First-principles data

## hexagonal BaLaZn$_{4}$ [#191]
SG4 results
minimum optical phonon frequency ω$_{min}$ at the Γ point (imaginary modes negative): 45.79 cm⁻¹